Calculated properties

r2SCAN+rVV10 run on PmTb2In3Te6 (space group C2/m, monoclinic) finished: V/N = 33.7 Å3/atom
HSE06 run on C4H6CuN3 (space group I-42d, tetragonal) finished: theoretical band gap = 3.69 eV
r2SCAN+rVV10 run on CeYGeCl2 (space group P3m1, trigonal) finished: ab-plane effective electron mass = 0.32 m_0, me*[001] = 0.93 m_0
r2SCAN run on Ca(OH)Br (space group P63mc, hexagonal) finished: hole effective mass mh* in the (001) plane = 1.6 m_0, m*h,∥c = 6.3 m_0
r2SCAN run on CaIr2Al2 (space group P4/mbm, tetragonal) finished: Ir 5d electron count per atom (filled states) = 8.3, centre of gravity of the occupied Ir 5d states with respect to the Fermi energy = -2.87 eV, Al 3p electron count per atom (filled states) = 2.3, centre of gravity of the occupied Al 3p states with respect to the Fermi energy = -4.05 eV
r2SCAN run on Ca3LaGa2 (space group Pmc21, orthorhombic) finished: ε2^inter(0.5 eV) = 37, ε2^inter(0.75 eV) = 29, ε2^inter(1 eV) = 30, ε2^inter(1.25 eV) = 29, ε2^inter(1.5 eV) = 25, ε2^inter(2 eV) = 17
r2SCAN shifted to the HSE06 gap run on LiYb2OsO6 (space group P21/c, monoclinic) finished: theoretical absorption onset relative to the band gap = 0.15 eV, direct optical absorption onset E_onset at 10 μm⁻¹ = 2.61 eV, linear absorption coefficient (direct transitions, 589 nm) = 0.00 per μm, ideal PCE at 0.5 μm absorber thickness (direct transitions only) = 9.5 %
HSE06 run on Li2VWO6 (space group P1, triclinic) finished: theoretical smallest direct gap = 2.83 eV, theoretical band gap including spin-orbit coupling = 2.68 eV